Calculated properties

[r²SCAN+SOC] Ta-Nb-Ni compound TaNbNi (Fddd): average DOS within approximately ±0.4 eV of the Fermi level = 0.985 states/eV per atom
[v2-sregTM] SrRh6GeAs3 (P-6m2): average DOS within approximately ±0.4 eV of the Fermi level = 0.469 states/eV per atom
[HSE06] Sc-Rh-Pt-Ga compound Sc4Rh2PtGa (R-3m): average DOS within approximately ±0.4 eV of the Fermi level = 0.386 states/eV per atom
[LDA] Mg-Ag-Ga compound MgAg3Ga3 (R-3), neutral Ag vacancy defect, 28-atom supercell: average DOS within approximately ±0.4 eV of the Fermi level = 0.266 states/eV per atom
[LDA] AlB2 (aluminum boride) (P6/mmm): average DOS within approximately ±0.4 eV of the Fermi level = 0.138 states/eV per atom
[PBEsol] Rh-Pt-Al compound RhPtAl2 (Cmmm): average DOS within approximately ±0.4 eV of the Fermi level = 0.318 states/eV per atom
[BLYP] Nb-V-W compound NbVW2 (F-43m), neutral antisite Nb on the W sublattice (next to 4 V and 4 W), 32-atom supercell: average DOS within approximately ±0.4 eV of the Fermi level = 0.872 states/eV per atom
[r2SCAN] Ca2Au2PSb (P3m1), neutral Ca vacancy defect (site 2 of 2), 24-atom supercell (remark: doubtful): average DOS within approximately ±0.4 eV of the Fermi level = 0.263 states/eV per atom
[PBEsol] Ir6TeS3 (R3): average DOS within approximately ±0.4 eV of the Fermi level = 0.725 states/eV per atom
[SG4] Zr-Au-Ag compound Zr2AuAg (I4/mmm), In substituting for Au, 1 of 8 replaced: average DOS within approximately ±0.4 eV of the Fermi level = 0.925 states/eV per atom
[AM05] Mo-Al compound MoAl12 (Im-3) (remark: doubtful): average DOS within approximately ±0.4 eV of the Fermi level = 0.324 states/eV per atom
[r2SCAN] Ca2MgCu3As4 (calcium magnesium copper arsenide) (C222), Ag substituting for Cu (4-fold site), 1 of 9 replaced: average DOS within approximately ±0.4 eV of the Fermi level = 0.122 states/eV per atom
[HSE06] Au3Cu13 (Amm2): average DOS within approximately ±0.4 eV of the Fermi level = 0.226 states/eV per atom
[HSE06] bcc Mo: average DOS within approximately ±0.4 eV of the Fermi level = 0.476 states/eV per atom
[r²SCAN+rVV10] TaWMoSe6 (tantalum tungsten molybdenum selenide) (Cm), neutral Se vacancy defect (site 1 of 6), 27-atom supercell: average DOS within approximately ±0.4 eV of the Fermi level = 0.380 states/eV per atom
[SOGGA] Ca-Zn-In compound CaZnIn4 (Cmcm) (remark: doubtful): average DOS within approximately ±0.4 eV of the Fermi level = 0.370 states/eV per atom
[r2SCAN] Ru-Rh-Al compound Ru6RhAl7 (P4/mmm), Mn substituting for Ru (site 3 of 3), 8.33% Mn-doped: average DOS within approximately ±0.4 eV of the Fermi level = 0.580 states/eV per atom, spin polarization P close to the Fermi level = -4.29 %, total spin magnetic moment of the cell = 3.532 μ_B, largest local magnetic moment (spin contribution) = 3.421 μ_B
[N12] CrMnRh4Al2 (P4/mmm): average DOS within approximately ±0.4 eV of the Fermi level = 0.604 states/eV per atom, spin polarization P close to the Fermi level = 74.39 %, largest local magnetic moment (spin contribution) = 3.501 μ_B
[HSE12s] SrIn5 (F-43m), neutral In interstitial, 24-atom cell: average DOS within approximately ±0.4 eV of the Fermi level = 0.424 states/eV per atom
[PBEsol] Nb-V-Pd compound Nb2VPd9 (P4/mmm), neutral antisite vanadium on the Nb sublattice, 24-atom supercell: average DOS within approximately ±0.4 eV of the Fermi level = 0.860 states/eV per atom, spin polarization P close to the Fermi level = 63.97 %, total spin magnetic moment of the cell = 6.614 μ_B, largest local magnetic moment (spin contribution) = 1.982 μ_B
[r2SCAN] Ca-Au-In compound CaAu2In2 (P-1), Cd substituting for In (5-fold site), 1 of 12 replaced: average DOS within approximately ±0.4 eV of the Fermi level = 0.285 states/eV per atom
[LDA] TaW3S4Se4 (Cm), Sb substituting for Se (site 1 of 4), 12.5% Sb-doped: average DOS within approximately ±0.4 eV of the Fermi level = 0.280 states/eV per atom
[rMS-RPBEl] Mg-Sc-Pd compound Mg2Sc2Pd (I4/mmm), neutral antisite Pd on the Sc sublattice, 25-atom supercell (remark: doubtful: the average over energy may be far from the value at the Fermi level itself, and can even change the other way): average DOS within approximately ±0.4 eV of the Fermi level = 0.630 states/eV per atom
[r²SCAN-L] Ti3Se5 (P-1), neutral Ti vacancy (site 4 of 4), 32-atom cell: average DOS within approximately ±0.4 eV of the Fermi level = 0.537 states/eV per atom
[r2SCAN] D8m Mo5Si3, vanadium substituting for Mo (6-fold site), 5% V-doped: average DOS within approximately ±0.4 eV of the Fermi level = 0.609 states/eV per atom
[PBEsol] Rh4SiP (R-3m), Cl substituting for P, 1 in 4: average DOS within approximately ±0.4 eV of the Fermi level = 0.505 states/eV per atom
[PBEsol] Mg-Sc-Zr compound MgScZr (P4/nmm), neutral antisite Zr on the Sc sublattice, 24-atom supercell: average DOS within approximately ±0.4 eV of the Fermi level = 0.941 states/eV per atom
[SOGGA] Ga5As3Te3 (Pmm2): average DOS within approximately ±0.4 eV of the Fermi level = 0.074 states/eV per atom
[r2SCAN] V-Rh-Ga compound V2RhGa (I4/mmm), In substituting for Ga, 1 of 8 replaced: average DOS within approximately ±0.4 eV of the Fermi level = 0.685 states/eV per atom
[PBEsol] Ca2Zn4Ga3Si (P-4m2) (remark: doubtful): average DOS within approximately ±0.4 eV of the Fermi level = 0.300 states/eV per atom
[GFN1-xTB (tight binding)] SnGe9 (tin germanide) (Cm): average DOS within approximately ±0.4 eV of the Fermi level = 0.067 states/eV per atom
[SOGGA] FePd3Ni4 (I4/mmm): average DOS within approximately ±0.4 eV of the Fermi level = 1.112 states/eV per atom, spin polarization P close to the Fermi level = -50.61 %, largest local magnetic moment (spin contribution) = 3.017 μ_B